| formula | space group | system | method | computed smallest direct gap [eV] |
|---|---|---|---|---|
| MgCN₂ | P6₃/mmc, hexagonal | [1-100], [0001] shear strain component = +4.5% | GW (G0W0 from PBEsol) | 6.271 |
| Sr2CaSe3 | P-3m1 | - | LDA | 2.578 |
| SiGeCl4 | Pmn21 | +3% biaxial strain in the (100) plane, other dimensions held | rVV10 | 1.799 |
| RbAgSiF6 | P312 | - | HSE06 | 5.399 |